tetragonal SrYAl4 in I-4m2; MS-B86bl; density of states within about 0.2 eV of the Fermi level 0.633 states/eV per atom
tetragonal InAsS4 in I-4; PBEsol on HSE06 bands + SOC; electron mobility at 300 K (mean over directions) 21.26 cm²/(V s); electron mobility at 300 K (in the basal plane) 19.84 cm²/(V s); electron mobility at 300 K (along c) 24.11 cm²/(V s)
trigonal TaNb5S6 in P-31m, ε_biax = +3% in the (0001) plane; DFT-LDA; density of states within about 0.4 eV of the Fermi level 0.617 states/eV per atom; mean in-plane stress, positive in tension 8.710 GPa
rhombohedral AuSn2Sb in R-3m, ε_biax = +2% in the (0001) plane; HSE06 hybrid DFT; lowest optical phonon at the zone centre (negative if imaginary) 58.43 cm⁻¹
orthorhombic CdZnPbO4 in Imma; r2SCAN meta-GGA; lowest optical phonon at the zone centre (negative if imaginary) 47.78 cm⁻¹; mean lattice thermal conductivity at 300 K 10.07 W/(m K); mean lattice thermal conductivity at 300 K with a single isotope of each element 10.18 W/(m K)
SnSb2Te4 in R-3m, +1.2% biaxial strain in the (0001) plane; r2SCAN+rVV10; strain normal to the (0001) plane -1.380 %
KO in P42/mnm; r2SCAN meta-GGA (remark: doubtful: it relaxed to a cell whose proportions differ from the given one's by over 8%); median energy of the optical transitions 10.07 eV
triclinic OsSi4P4 in P1, +1.5% [010] uniaxial strain; r2SCAN meta-GGA; energy relative to the unstrained cell 2.681 meV/atom; uniaxial stress, positive in tension 3.387 GPa
NbS in P-6m2; r2SCAN meta-GGA; density of states within about 0.2 eV of the Fermi level 0.598 states/eV per atom; mean Fermi velocity 5.771 10⁵ m/s; Drude plasma energy (mean over directions) 6.049 eV; Drude plasma energy (in the basal plane) 5.477 eV; Drude plasma energy (along c) 7.055 eV; resistivity times mean free path, ρλ (mean over directions) 8.331 10⁻¹⁶ Ω m²
orthorhombic CsRbH2Po2 in Amm2; HSE06 hybrid DFT; calculated band gap 0.00 eV
trigonal Rb2AgRhH6 in P-3m1, -4.5% equibiaxial strain in (0001), other strain components zero; HSE06 hybrid DFT; calculated band gap 3.44 eV
cubic Pd3In in Pm-3m; PET-OMAD-S (machine-learned potential); volume 15.6 Å³/atom